Computed values

compound  system  theory  remark  vacuum-level shift upon adsorption (vs. the adsorbate-free surface) [eV]
α-cristobalite SiO2(101) with 4.9 single silanols per nm²  adsorbed product of the step O-H* + O-Hf(NEtMe)3* → (O)2Hf(NEtMe)2* + HNEtMe (earlier: Hf(NEtMe)4 binds at O-H and loses NEtMe as HNEtMe), coverage 0.61 per nm²  r2SCAN on r2SCAN+rVV10 geometries  the product may have lower forms  -0.61
amorphous InGaZnO4 with 6.9 OH per nm²  reacted ZrCp(NMe2)3 (turned into C11H24N3Zr (with H from the slab, on Ga and O)), coverage 0.86 per nm²  r2SCAN on r2SCAN+rVV10 geometries  one small patch, and a learned potential made the glass; the surface is metastable, as it has a lower form; other products may be lower  -1.19
bare Si(100), with buckled dimers (p(2×2))  reacted acetylacetone (enol) (split into C5H7O (on Si) and OH (on Si)), coverage 0.85 per nm²  r2SCAN on r2SCAN+rVV10 geometries  other products may be lower  -1.14
clean (0001) face of Al2O3 in the alpha phase  intact adsorbed AsH3, coverage = 0.73/nm2  r2SCAN on r2SCAN+rVV10 geometries  -  -0.67
hydroxylated (-111) face of monoclinic-phase HfO2 bearing 2.3 terminal and 2.3 bridging OH groups per square nanometer  intact adsorbed AlMe2(OiPr), coverage = 0.76/nm2  r2SCAN on r2SCAN+rVV10 geometries  -  -0.03
pristine β-Si3N4(10-10)  reacted HfCl4 (split into Cl2Hf (on N and Si) and 2 × Cl (on Si)), coverage = 0.76/nm2  r2SCAN on r2SCAN+rVV10 geometries  other products may be lower  -0.18